Computed values

Compound & Space group & System & Method & Remark & Result \\
\hline
amorphous phase of In-Ga-Zn-O with 1:3:2 cation stoichiometry & - & Ga atom (neighbours O at 1.80, 1.83, 1.87 and 1.91 Å; nearest metal Zn at 3.05 Å; 4.17 Å from the defect) at an O vacancy (charge +1; the missing O was bonded to 1 In, 1 Ga and 1 Zn; nearest metals Ga at 1.7 Å, Zn at 2.0 Å, In at 2.5 Å, Ga at 3.1 Å and In at 3.5 Å) & r2SCAN meta-GGA & not checked against measurements; a learned potential made the glass; this method's Ga and In couplings were 30 to 70% too small in two measured radicals; the isotropic part lacks core polarization; this form is never the stable one in HSE06 & isotropic hyperfine parameter for ⁶⁹Ga 56.6 MHz; ⁶⁹Ga principal HFCC (smallest in magnitude) 52.3 MHz; principal ⁶⁹Ga hyperfine coupling constant of intermediate magnitude 52.6 MHz; largest-magnitude principal value of the ⁶⁹Ga hyperfine tensor 65.0 MHz \\
periodic (001) heterostructure of rutile-structured TiO2 and SnO2 & - & 2 and 2 cation planes in turn, stress-free, space group P-421m, the ideal rutile cell's axes a ≤ b, single domain at 0 K and fixed strain & r2SCAN+rVV10 with PBEsol's Born charges and ε∞ & this method missed its lab check; undoped rutile TiO2 comes out much too soft & Tr(ε_static)/3 66.5; static k value (out of plane) 25.1; a-axis static dielectric constant 87.2; b-axis static k value 87.2; static dielectric constant along c 25.1 \\
bare NiAl(110) surface & - & O atom (bonded to 2 Al and Ni of the surface; one of 3 alike) of reacted O3 (split into 3 × O (on Al and Ni)), coverage 1.08 per nm² & PBEsol ΔSCF on r2SCAN+rVV10 geometries & its lab check passed, but had no case like this; other products may be lower & O 1s XPS peak position on a Fermi-referenced binding-energy scale calibrated with one measured line 529.79 eV \\
monoclinic HfO2 & P21/c & N migration by the vacancy mechanism, path: the lowest for long-range travel along one line, on O's site, paired with a vacancy of O, charge -1 & r2SCAN meta-GGA & a rival form or path lies close; not checked against measurements & lowest eigenvalue of the saddle-point elastic dipole tensor relative to the orientation-averaged ground state (positive for lattice expansion) -5.0 eV; second-largest eigenvalue of the migration dipole tensor P_sad − ⟨Pgs⟩, ground state averaged over its orientations, positive sign for dilation -1.9 eV; largest eigenvalue of ΔPij = Pij(saddle) − ⟨Pij(ground state)⟩ averaged over orientations (positive for lattice expansion) 3.2 eV \\
Heusler ScNi2Sn & No. 225 & r2SCAN structure & LAK & - & mean Fermi velocity vF 4.13 ×10⁵ m/s \\
interstitial H in amorphous In-Zn oxide (In:Zn = 2:1) & - & - & r2SCAN meta-GGA & a learned potential made the glass; the activation energy is too high, to judge by measurements & std. dev. over samples of the long-range hopping barrier from the deepest site, charge +1 0.16 eV \\
amorphous InGaZnO4 (a-InGaZnO4) & - & O atom (bonded to 1 In and 3 Zn; 3.57 Å from the defect) at interstitial H (charge -1; as a hydroxyl; nearest metals Ga at 2.4 Å, Ga at 2.4 Å, Zn at 2.6 Å, Zn at 3.1 Å and Zn at 3.1 Å) & HSE06 on r2SCAN geometries & such values missed their lab check; a learned potential made the glass; metals trap two of the electrons, and in HSE06 such forms are almost never as stable as charge +1; includes a lasting rearrangement of the glass & electric quadrupole coupling constant C_Q of the O-17 nucleus 3.46 MHz \\
dissociative electron attachment to gas-phase GeI4 yielding GeI3⁻ + I & - & - & PBE0-D3(BJ)//ωB97X-D3(BJ) & not checked against measurements & thermochemical threshold at 0 K -1.39 eV \\